RPBE run on dangling bond on a C atom bonded to three C, near the interface of SiO2 on diamond(111), 0.7 Å into the diamond from interface 1, total charge 0, reaction: C• + H2O → C-OH + H (remark: one path at one site in one model; an end point may not be fully relaxed; not checked against measurements) finished: energy barrier from the initial state to the transition state = 3.39 eV, activation energy for the reverse reaction, Ea,r = 0.58 eV, reaction energy (negative = exothermic) = 2.81 eV
rev-vdW-DF2 run on monolayer GaSe-type AlSe on a polar monolayer of CuInP2Se6, √3×√3 on 1×1 cells, rotated by 30°, the polar layer strained to fit, the polar layer's dipole away from GaSe-type AlSe, which lies on its side without the Cu (remark: not checked against measurements) finished: computed energy band gap = 0.88 eV
rev-vdW-DF2 run on Ag in place of one Si atom 2.6 Å below the Si/Ti-terminated Ti5Si3(0001) surface (remark: this method missed its lab check on pure metals) finished: substitution energy E_sub (Ag on the Si site, elemental solid reference states) = 2.61 eV, segregation energy ΔE_seg referenced to a like site 5.1 Å beneath the surface (negative values favour this site) = -0.18 eV
DFT (r2SCAN) run on ferroelectric orthorhombic hafnium oxide, pair made of Ti replacing Hf and an interstitial H atom, charge 0, C1 symmetry, local vibrational mode: the highest of 3, mainly a stretch of O-H finished: Δω_harm (H→D at the defect) = -988.6 cm^-1, H/D wavenumber ratio in the harmonic approximation on deuteration of the defect = 1.375, harmonic wavenumber shift Δν for ¹⁸O-for-¹⁶O substitution at one oxygen atom 0.97 Å from the defect's hydrogen = -11.3 cm^-1
DFT (r2SCAN) run on indium gallium oxide (amorphous, 3 In per 1 Ga), Ga atom (bonded to 4 O; 2.73 Å from the defect) at interstitial H (charge -1; as a hydroxyl; nearest metals Ga at 2.7 Å, Ga at 2.7 Å, In at 2.8 Å, In at 2.8 Å and Ga at 3.2 Å) (remark: not checked against measurements; a learned potential made the glass; metals trap two of the electrons, and in HSE06 such forms are almost never as stable as charge +1; includes a lasting rearrangement of the glass; without the cell's charged background, about 0.2 eV higher per unit of positive charge; with the core hole its sign may differ) finished: initial-state gallium 1s core-electron binding energy minus its mean value in the film without defects = 0.08 eV, initial-state Ga 1s core-level shift (CLS) from the same atom's binding energy in the pristine structure = 0.21 eV
vdW-DF2 run on Hf(MeCp)2Me(OMe) adsorbed on bare W(110), intact molecule, surface coverage 0.67 nm^-2 (remark: partly dissociated, with a bond stretched by over 18%) finished: length of the shortest adsorbate-to-surface Hf-W bond = 3.10 Å
LAK on r2SCAN geometries run on amorphous InGaZnO_x (In/Ga/Zn molar ratio 1/1/4), O atom (bonded to 1 In and 2 Zn; to 1 In and 3 Zn without the defect; 2.88 Å from the defect) at an O vacancy holding one H (charge -1; as H on metal; the missing O was bonded to 1 In and 3 Zn; nearest metals Zn at 1.7 Å, Zn at 1.9 Å, Zn at 2.0 Å, In at 2.4 Å and Zn at 3.6 Å) (remark: such values missed their lab check; a learned potential made the glass; it may ionize in a larger cell; metals trap two of the electrons, and in HSE06 such forms are almost never as stable as charge +1; includes a lasting rearrangement of the glass; the sign means little, as η is near 1) finished: ¹⁷O quadrupole coupling constant (C_Q) = 5.08 MHz
DFT (r2SCAN) run on hexagonal aluminum nitride (AlN) in P6_3mc, #186, cleavage fracture on a (10-10) plane decorated with Cd_Al substitutional defects, wurtzite-type, 1 Cd per 4 planar primitive cells (1.62 at./nm²), electrically neutral cell, fracture through the 1.79 Å gap between atomic planes, Al and N in the outermost layer of each face finished: decohesion stress at 0.25 Å opening without atomic relaxation = 35.5 GPa, decohesion stress at 0.45 Å opening without atomic relaxation = 41.2 GPa, decohesion stress at 0.65 Å opening without atomic relaxation = 38.9 GPa, decohesion stress at 0.9 Å opening without atomic relaxation = 32.0 GPa, decohesion stress at 1.4 Å opening without atomic relaxation = 17.7 GPa, decohesion stress at 2.2 Å opening without atomic relaxation = 5.63 GPa
HSE06 on r2SCAN geometries run on 3C-SiC (F-43m) with Mg on 6.25% of the C sites (3.0×10²¹ cm⁻³), periodic array of neutral dopants, at the undoped r2SCAN lattice, site symmetry 3m, no spin-orbit coupling (remark: not checked against measurements; another form is close in energy, and other methods may prefer it) finished: v/v0 of the valence band, unfolded, at the energy one hole per dopant would reach = 0.99, unfolded VB spectral weight retention at the one-hole-per-dopant level = 57 %, valence-band weight on Mg at the depth one hole per dopant would empty the band to = 0.4 %, valence-band character on the replaced host atom in the undoped crystal at the one-hole-per-dopant Fermi level = 4.5 %
r2SCAN+rVV10 run on alpha-cristobalite SiO2 (101) surface carrying 4.9 × 10¹⁴ single silanols/cm², band of the bend of OH bonded to Si (mixed with the Si-O stretch of OH bonded to Si; motion of the slab's own bonds; the higher in wavenumber of 2 such; 2 modes per cell) at the reacting site before the step O-SiMe3* + HfCl4 → O-HfCl3* + SiMe3Cl (earlier: SiMe3(NMe2) binds at O-H and loses NMe2 as HNMe2), cell area 1.6 nm² (remark: such values missed their lab check in r2SCAN+rVV10) finished: minimum harmonic wavenumber among the band's modes = 964 cm^-1, position of the band's highest-lying mode in the harmonic approximation = 984 cm^-1
DFT (r2SCAN) run on Ge (Fd-3m) with Zn on 1.56% of the Ge sites (6.8×10²⁰ cm⁻³), periodic array of neutral dopants, at the undoped r2SCAN lattice, no spin-orbit coupling, conduction band edge taken at L (remark: the same calculation in HSE06 missed its lab check; the band edge that is followed isn't the host's outermost in this method) finished: computed doping-induced change in the separation of the host-like conduction and valence band edges = -0.110 eV
hybrid DFT (HSE06) run on sinoite (disilicon dinitride oxide), pair made of N on the O site and N on the O site, charge +1, spin 1/2, about Cs symmetry, nucleus: N with 1 N at 1.37 Å and 2 Si at 1.84 Å, part of the defect, 1.37 Å from the atom with the most spin finished: p-projected spin magnetization within the atom's PAW sphere = 0.260 electrons
RPBE on r2SCAN geometries run on cubic hafnium carbide (HfC) in Fm-3m, #225, Ag replacing C, rich limits from the elemental reference phases or the onset of spontaneous vacancy formation, neglecting secondary compound phases (remark: not checked against measurements) finished: Ag impurity formation energy in the Hf-rich limit, referenced to bulk Ag = 3.91 eV, Ag impurity formation energy in the C-rich limit, referenced to bulk Ag = 5.03 eV
optB88-vdW//rev-vdW-DF2 run on reaction Co(Me-amd)2* → Co(CH3NC(CH3)NCH2)(Me-amd)* + H* on Co/Si-terminated CoSi(100) precovered with 10.2 H per nm², 1.56 nm² cell, Me-amd: N,N'-dimethylacetamidinate (remark: the same calculation in rev-vdW-DF2 missed its lab check on clean surfaces' barriers; the barrier may be far too high, as the path may not begin at the reactant's lowest pose; the clean surface was searched harder than the layer; it binds differently on the clean surface) finished: ETS(covered) − ETS(clean), both relative to the gas phase = 2.89 eV
DFT (r2SCAN) run on amorphous InGaZnO_x (In/Ga/Zn molar ratio 1/3/6), O atom (bonded to 1 Ga and 2 Zn; 2.76 Å from the defect) at interstitial H (charge -1; as H on metal; nearest metals Zn at 1.7 Å, Ga at 1.9 Å, Ga at 2.8 Å, In at 2.8 Å and Zn at 2.9 Å) (remark: such values missed their lab check; a learned potential made the glass; usually not the lowest form at this charge) finished: ¹⁷O quadrupole coupling constant (C_Q) = -3.74 MHz, ηQ = 0.74
DD-r2SCAN run on theta-alumina, pair made of F replacing O and F replacing O, ground-state structure at each charge state q (remark: not checked against measurements) finished: trap level Et − Ev (−1/0) = 7.43 eV, pressure coefficient of ε(0/-1) − EV = 17 meV/GPa, shift per unit pressure of the (0/-1) trap depth measured from the conduction band edge, EC − ET = 29 meV/GPa
RPBE//rev-vdW-DF2 run on Ta(NH)F5* → Ta(NH)F4* + F* on the N-terminated ε-TaN(10-11) surface finished: energy barrier for the surface reaction from the adsorbed initial state = 0.01 eV
DFT (r2SCAN) run on amorphous InGaZnO_x (In/Ga/Zn molar ratio 4/1/1), In atom (bonded to 5 O at 2.02 to 2.22 Å), quenched sample no. 5, free of defects (remark: such values missed their lab check, which had only other elements; a learned potential made the glass) finished: nuclear quadrupole interaction constant C_Q(¹¹⁵In) = 151 MHz, ηQ = 0.53
DFT (r2SCAN) run on K interstitial in a-Pd80Si20, relaxed from the largest voids, site-averaged (remark: a learned potential made the glass) finished: Bader effective charge of K at its stable site, positive for electron loss = 0.67 e, V_Bader(K) at the energy minimum = 15.0 Å3, magnetic moment of K at rest = 0 Bohr magnetons, equilibrium distance between K and the closest atom = 2.80 Å
hybrid DFT (HSE06) run on an As vacancy near the interface of Al2O3 on In-terminated InAs(001), 2.0 Å into the InAs from interface 1, the upper cation-terminated (001) face of InAs against Al2O3, at a site bonded to 4 In (remark: one site in one model; a metastable level; a nearby site is lower; a lower state of another sort isn't counted; includes a wider rearrangement of the stack; the defect moves or rebonds away from this site; not converged with the cell's size; this method missed its lab check; includes rebonding) finished: vertical charge transition level above the InAs VBM (charge +1 → +2) = -0.27 eV, Franck-Condon relaxation energy in charge state +2 after the vertical transition from +1 = 0.30 eV, mass-weighted structural difference between the equilibrium geometries in charge states +2 and +1 = 5.8 amu^½ Å
optB86b-vdW run on bilayer of GaSe-type GaInSe2 (Se-Ga-In-Se from the bottom) on ZrSe2 midway between AbC AccA and AbC BaaB stacking, sites labeled bottom to top, uppercase for anions and lowercase for cations, strained to the same lattice parameter (remark: not checked against measurements) finished: electrostatic potential of the top vacuum region relative to the bottom one = -217.3 mV
optB86b-vdW on r2SCAN geometries run on cubic ruthenium aluminide (RuAl) in Pm-3m, #221, vacancy-assisted Y migration, Al-substitutional, in a pair with V_Al, rich limits at Δμi = 0 or zero vacancy formation energy, whichever is reached first, without other compounds (remark: the same calculation in r2SCAN missed its lab check; a structure wasn't relaxed in its final electronic state; an upper bound; the vacancy wasn't relaxed in its final electronic state; diffusion in real samples may be far faster) finished: activation energy for diffusion including vacancy formation in the ruthenium-rich limit = 5.23 eV, activation energy for diffusion including vacancy formation in the aluminum-rich limit = 6.49 eV
DFT (r2SCAN) run on TaSi2 in P6222, Be migration by the vacancy mechanism, on Si's site, paired with a vacancy of Si finished: net atomic charge of Be from Bader analysis, lowest-energy state = 1.13 e, local magnetic moment on Be in the most stable configuration = 0 Bohr magnetons, defect-induced volume change upon relaxation, lowest-energy state = -3.2 Å3, shortest Be-Si distance in the lowest-energy state = 2.45 Å, shortest Be-Ta distance in the lowest-energy state = 2.61 Å
r2SCAN+rVV10 run on a-InGaZnO4 surface at a coverage of 6.9 OH/nm², band of the Si-H stretch of SiH3 bonded to O (the 2nd highest in wavenumber of 3 such; one mode per cell) at the reacting site after the step O-H* + SiH3(NiPr2) → O-SiH3* + HNiPr2, cell area 1.2 nm² (remark: such values missed their lab check in r2SCAN+rVV10; one small patch, and a learned potential made the glass; the product may have lower forms) finished: harmonic frequency = 2166 cm^-1, anharmonic vibrational frequency in the Morse approximation = 2089 cm^-1, harmonic frequency ω of the deuterated analog (D for H) = 1555 cm^-1